Computed values

| Compound | Case | Theory | Remark | Result |
|---|---|---|---|---|
| amorphous InGaZnO4 (cooled at 270 K/ps) | In atom (neighbours O at 2.10, 2.15, 2.21, 2.26 and 2.29 Å; H at 1.85 Å; nearest metal In at 3.07 Å; 1.85 Å from the defect) at interstitial H (charge -1; as H on metal; nearest metals In at 1.8 Å, In at 1.9 Å, In at 2.6 Å, Zn at 3.2 Å and In at 3.6 Å) | HSE06 on r2SCAN geometries | such values missed their lab check, which had only other elements; a learned potential made the glass; usually not the lowest form at this charge | quadrupole coupling C_Q of ¹¹⁵In 168 MHz; field-gradient asymmetry η 0.80 |
| In$_2$O$_3$ with an amorphous structure | In atom (bonded to 6 O; to 5 O without the defect; 3.14 Å from the defect) at an O vacancy (charge +2; the missing O was bonded to 4 In; nearest metals In at 1.9 Å, In at 2.3 Å, In at 2.6 Å, In at 2.8 Å and In at 3.0 Å) | r2SCAN meta-GGA | such values missed their lab check, which had only other elements; a learned potential made the glass | quadrupole coupling C_Q of ¹¹⁵In -211 MHz; field-gradient asymmetry η 0.79 |
| amorphous mixed oxide of indium, gallium and zinc in the atomic proportions 10:1:1 | In atom (bonded to 6 O; to 5 O without the defect; 3.52 Å from the defect) at interstitial H (charge -1; as H on metal; nearest metals In at 1.8 Å, In at 1.9 Å, Ga at 3.1 Å, Ga at 3.3 Å and In at 3.3 Å) | HSE06 on r2SCAN geometries | such values missed their lab check, which had only other elements; a learned potential made the glass; usually not the lowest form at this charge; includes a lasting rearrangement of the glass | quadrupole coupling C_Q of ¹¹⁵In -109 MHz |
| amorphous In-Ga-Zn oxide (In:Ga:Zn = 3:1:1) | In atom (bonded to 5 O; 2.87 Å from the defect) at an O vacancy holding one H (charge +1; as H on metal; the missing O was bonded to 3 In and 1 Ga; nearest metals Ga at 2.0 Å, In at 2.3 Å, In at 2.4 Å, In at 2.5 Å and In at 2.9 Å) | HSE06 on r2SCAN geometries | such values missed their lab check, which had only other elements; a learned potential made the glass | quadrupole coupling C_Q of ¹¹⁵In 199 MHz |
| a-InGaO (In:Ga = 3:1) | In atom (with a share of the trapped electrons; neighbours O at 2.11, 2.16 and 2.19 Å; nearest metal In at 2.77 Å; 4.14 Å from the defect) at interstitial H (charge -1; as a hydroxyl; nearest metals In at 2.4 Å, In at 2.5 Å, In at 2.6 Å, Ga at 2.9 Å and In at 2.9 Å) | HSE06 on r2SCAN geometries | such values missed their lab check, which had only other elements; a learned potential made the glass; it may ionize in a larger cell; metals trap two of the electrons, and in HSE06 such forms are almost never as stable as charge +1 | quadrupole coupling C_Q of ¹¹⁵In -489 MHz; field-gradient asymmetry η 0.19 |